r²SCAN predicts that the (111) surface of MgRh2Ga (Fm-3m) has a surface energy of 2.18 J/m². r²SCAN gives the (10-12) face of NdBeB<sub>2</sub>ON<sub>3</sub> (P31c, No. 159) a surface energy of 1.68 J/m². r²SCAN predicts that the (20-21) face of Fe2P-type dimanganese phosphide (P-62m, No. 189) has a surface energy of 1.47 J/m². r²SCAN predicts that the (201) face of ScNiSi (Pnma, No. 62) (NSP calculation) has a surface energy of 1.83 J/m².